{"compound": "NbC on eleven AlN monolayers on GaN at a strain of −0.2%, with In located in channel plane 2", "method": "DFT-PBEsol", "remark": "planes in order from the GaN", "sheet density [10¹²/cm²]": 18.9, "barrier height (mean) [eV]": 1.99, "minimum nitride-plane buckling [Å]": 0.57, "depth of the two-dimensional electron gas [Å]": 3.63, "intersubband energy separation ΔE [eV]": 0.848}
{"compound": "TiC/13 ML AlN/GaN at −2.4% strain with In in channel monolayer 3", "method": "DFT-PBEsol", "remark": "planes in order from the GaN", "sheet density [10¹²/cm²]": 16.6, "barrier height (mean) [eV]": 2.35, "minimum nitride-plane buckling [Å]": 0.60, "depth of the two-dimensional electron gas [Å]": 5.78, "intersubband energy separation ΔE [eV]": 1.17}
{"compound": "TiN on nitride planes Al·Al·Al·Al·Al·Al·Al on GaN at −1% strain, In in channel plane 3", "method": "PBE", "remark": "planes in order from the GaN", "sheet density [10¹²/cm²]": 13.5, "barrier height (mean) [eV]": 1.87, "minimum nitride-plane buckling [Å]": 0.59, "depth of the two-dimensional electron gas [Å]": 5.95, "intersubband energy separation ΔE [eV]": 1.01}
{"compound": "NbN/AlN/GaN heterostructure under −2.4% strain with a 14-monolayer barrier and In in plane 4 of the channel", "method": "PBE", "remark": "planes in order from the GaN", "sheet density [10¹²/cm²]": 32.0, "barrier height (mean) [eV]": 1.79, "minimum nitride-plane buckling [Å]": 0.61, "depth of the two-dimensional electron gas [Å]": 8.07, "intersubband energy separation ΔE [eV]": 1.17}